Simulation summary

1. Mo(C6H6)2 adsorbed on amorphous SiO2 with 2.1 OSiMe3 and 2.1 OH per nm², coverage 0.69 per nm², intact: r2SCAN+rVV10 (remark: one small patch, and a learned potential made the glass; the surface is metastable, as it has a lower form) Bader net charge on the adsorbed molecule or its fragments 0.06 e, VL shift upon adsorption -0.48 eV
2. Ru(MeCp) adsorbed on Ru(0001): rev-vdW-DF2 net adsorbate charge (Bader partitioning of the electron density) 0.13 e, Δφ on adsorption at 1.02 nm² per adsorbate -0.95 eV, highest harmonic vibrational frequency of the adsorbate 3158 cm-1